formula, symmetry, system, method, remark, result
alpha-AgI3O8, -, "O-site vacancy (V_O), 4c site (0.08, 0.25, 0.41)", DD-RSH-CAM, further charges may be stable, (+2/0) transition level above the valence band 2.25 eV; (+2/0) transition level below the conduction band 3.01 eV
B10H4K4O19, "C2/c, No. 15", "Cl dopant on an O site (Cl_O), 8f site, fractional coordinates 0.02, 0.21, 0.63", r2SCAN with HSE06 band edges, -, (+1/-1) transition level above the valence band 4.80 eV; (+1/-1) transition level below the conduction band 2.21 eV
ZnAs, Pbca, N on As's site, r2SCAN with HSE06 band edges, -, (0/-2) transition level above the valence band 0.72 eV; (0/-2) transition level below the conduction band 0.18 eV
scheelite-type lanthanum arsenate, -, As self-interstitial (As_i), hybrid DFT (HSE06), -, (+1/-1) transition level above the valence band 3.90 eV; (+1/-1) transition level below the conduction band 2.38 eV; (-1/-3) transition level above the valence band 4.72 eV; (-1/-3) transition level below the conduction band 1.56 eV
GeO6Se2, "P2_1/c, No. 14", Al dopant on a Ge site (Al_Ge), r2SCAN with HSE06 band edges, -, acceptor ionization energy (0/-1) 1.46 eV; (0/-1) acceptor level below the conduction band 4.37 eV
InGaZnO4 (IGZO), "P2/m, No. 10", "Al dopant on a Ga site paired with a Li dopant on a Zn site (Al_Ga–Li_Zn), ordered alloy structure", DFT (r2SCAN), -, acceptor ionization energy (0/-1) 0.09 eV
Bi14Mo5O36, "C2, No. 5", "Sn dopant on a Bi site (Sn_Bi), 4c site (0.24, 0.0, 0.81)", hybrid DFT (HSE06), -, (+1/-1) transition level above the valence band 2.09 eV; (+1/-1) transition level below the conduction band 1.54 eV
TbBi2O4Br, P4/mmm, Br on O's site, r2SCAN with HSE06 band edges, 4f levels left out, (+1/0) donor level above the valence band 2.27 eV; donor ionization energy (+1/0) 0.01 eV
α-Al2O3, R-3c, C on O's site next to interstitial Cu, PBE0, C_O–Cu_i(+4) may not be converged; the host may rearrange around C_O–Cu_i(+3); a level of C_O–Cu_i may be missing, (+4/+3) transition level above the valence band 2.54 eV
Pr2O2Te (praseodymium oxytelluride), "I4/mmm, No. 139", Te-site vacancy (V_Te), hybrid DFT (HSE06), further charges may be stable; 4f levels left out, (+2/+1) double donor level above the valence band 1.83 eV; (+2/+1) double donor level below the conduction band 0.54 eV; (+1/0) donor level above the valence band 2.20 eV; donor ionization energy (+1/0) 0.16 eV
As2O5 (arsenic pentoxide), "P2_12_12_1, No. 19", "S dopant on an O site (S_O), 4a site at (0.21, 0.22, 0.25)", r2SCAN with HSE06 band edges, -, (+1/0) donor level above the valence band 1.32 eV; donor ionization energy (+1/0) 2.44 eV
Cd3SeTe2, "Cc, No. 9", "Er dopant on a Cd site (Er_Cd), 4a site at (0, 0.08, 0)", r2SCAN+rVV10 with HSE06 band edges, 4f levels left out, (+1/0) donor level above the valence band 1.46 eV; donor ionization energy (+1/0) 0.01 eV
CdS5Zn4, "P3m1, No. 156", "N dopant on a S site (N_S), 1b site (1/3, 2/3, 0.39)", r2SCAN with HSE06 band edges, -, acceptor ionization energy (0/-1) 0.23 eV; (0/-1) acceptor level below the conduction band 2.33 eV
AgGaHg2S4, "I-42m, No. 121", La dopant on a Hg site (La_Hg), hybrid DFT (HSE06), -, (+1/0) donor level above the valence band 1.19 eV; donor ionization energy (+1/0) 0.00 eV
low quartz (silica), -, C dopant on an O site paired with a Ga dopant on a Si site (C_O–Ga_Si), DFT (r2SCAN), C_O–Ga_Si(+1) has rearranged away from the named sites; C_O–Ga_Si can rearrange into a lower defect, (+1/0) donor level above the valence band 2.96 eV
CaO6Sc2Ti, "R3, No. 146", "Ti-on-Sc antisite defect (Ti_Sc), 3a site at (0, 0, 0.22)", hybrid DFT (HSE06), further charges may be stable, (+1/0) donor level above the valence band 4.22 eV; donor ionization energy (+1/0) 0.99 eV